Task: estimate the BEEF-vdW result for In2Ga4AlP7 in No. 44 (remark: doubtful: it includes the strain energy of another functional's geometry).
Answer: heat of formation -0.38 eV/atom

Q: What does PET-OMAD-S (machine-learned potential) give for Al2Te5 in No. 87?
A: The heat of formation is -0.29 eV/atom.

Task: estimate the optB86b-vdW result for Cd2Nb2S7 in C2/m (remark: doubtful: it includes the strain energy of another functional's geometry).
Answer: heat of formation -0.68 eV/atom

Task: estimate the HSE06 result for Co2Cd2Ge in No. 164.
Answer: heat of formation 0.36 eV/atom

Task: estimate the PBEsol result for Ni3Ag in Pm-3m.
Answer: heat of formation 0.22 eV/atom

Q: What does vdW-DF3-opt2 give for ordered Sr0.5Ca0.5F in No. 166?
A: The heat of formation is -3.01 eV/atom.

Q: What does r2SCAN give for ZrWVN2 in No. 9?
A: The heat of formation is -0.95 eV/atom.

Q: What does r2SCAN give for CaScSeS in No. 160?
A: The heat of formation is -2.15 eV/atom.

Task: estimate the r2SCAN result for Li2CaCl2Br2 in No. 65.
Answer: heat of formation -2.17 eV/atom

Task: estimate the optB88-vdW result for HfTe in P-6m2.
Answer: heat of formation -0.70 eV/atom

Task: estimate the r2SCAN result for BaGaSb in P3m1.
Answer: heat of formation -0.83 eV/atom

Q: What does PBEsol give for W2IrRh in No. 123?
A: The heat of formation is -0.24 eV/atom.

Q: What does HSE06 give for ZrPtZn2 in Cmcm (remark: doubtful: it includes the strain energy of another functional's geometry)?
A: The heat of formation is -0.72 eV/atom.

Q: What does HSE06 give for Ti2MoB6 in No. 191 (remark: doubtful: it includes the strain energy of another functional's geometry)?
A: The heat of formation is -0.89 eV/atom.

Q: What does r2SCAN+D3(BJ) give for ordered Sb2Te0.5Se2.5 in No. 8?
A: The heat of formation is -0.25 eV/atom.

Q: What does optPBE-vdW give for CaNiAg4 in P-6m2?
A: The heat of formation is -0.09 eV/atom.

Task: estimate the LDA result for ordered SrRu2GeAs0.5P0.5 in No. 38.
Answer: heat of formation -0.68 eV/atom

Task: estimate the SevenNet-0 (machine-learned potential) result for AgZn2GaS4 in No. 121.
Answer: heat of formation -0.65 eV/atom

Q: What does r2SCAN+D3(BJ) give for Ta3W3Li4 in Amm2?
A: The heat of formation is 0.54 eV/atom.

Q: What does PBEsol give for Mg2BN2I in C2/c?
A: The heat of formation is -1.05 eV/atom.

Q: What does r2SCAN give for TaBiO5 in No. 15?
A: The heat of formation is -1.79 eV/atom.

Q: What does LAK give for Nb2Ag in No. 139?
A: The heat of formation is 0.19 eV/atom.

Task: estimate the r2SCAN+rVV10 result for SiGe2P4 in No. 227.
Answer: heat of formation 0.21 eV/atom

Task: estimate the optB88-vdW result for PdAuSn in No. 107.
Answer: heat of formation -0.15 eV/atom